DFT results

According to DD-PBE0 on HSE06 geometries, Na on Al's site in wurtzite AlN (space group P63mc) (charge +2, spin 1, about C3v symmetry, nucleus: Al with 4 N at 1.86 to 1.92 Å, 1.92 Å from the atom with the most spin, mean of 3 alike) (remark: the ground state is unsure; may be spin-contaminated; the isotropic part lacks core polarization) has an isotropic hyperfine parameter a for ²⁷Al of -12.6 MHz and an axial part b of the aluminum-27 hyperfine interaction (A∥ = A_iso + 2b) of 0.49 MHz.
According to rev-vdW-DF2, Si-precovered Ru(0001) (11.8 Si per nm²) with adsorbed RuCl₄ (1.02 nm² surface supercell) (remark: it may split as it lands; the layer has a lower arrangement that the search missed) has a Bader net charge Q_ads of -2.36 e, a work-function difference between the surface with and without the adsorbate of -0.40 eV and a top harmonic vibrational frequency of the adsorbed species of 289 cm^-1.
According to r²SCAN, a C dopant on an As site next to a Sn dopant on an In site in CuAu-I ordered In₀.₅Ga₀.₅As (In and Ga in alternate (001) planes (the real alloy is mostly random), charge 0, atom: C with 2 Ga at 2.07 Å, 1 Sn at 2.21 Å and 1 In at 2.29 Å, part of the defect) has a ground-state partial charge on carbon from Bader analysis of -1.23 e.
At the r²SCAN+rVV10//rev-vdW-DF2 level, the Rh(CH₂CHCH₂)(CO)₂* → Rh(CH₂CHCH₂)(CO)* + CO* step on a mixed Al/Rh-terminated RhAl(110) slab carrying 4.0 co-adsorbed C₂H₅ per nm² (1.01 nm² surface supercell) (remark: the same calculation in rev-vdW-DF2 missed its lab check on clean surfaces' barriers) shows an Ea,app (from the gas-phase reactant) of -2.55 eV and a coverage-induced shift of the transition-state energy from its clean-surface value, both relative to the gas phase of 0.50 eV.